DFT results

## La3SiN4F (space group Pnma, #62)
r²SCAN with the gap of HSE06, with independent particles results
extinction coefficient k of the film at 365 nm: 0.02
film refractive index at 365 nm: 2.91

## LiYB (space group Cmcm, #63)
r²SCAN, with independent particles results
extinction coefficient k of the film at 365 nm: 1.67
film refractive index at 365 nm: 1.58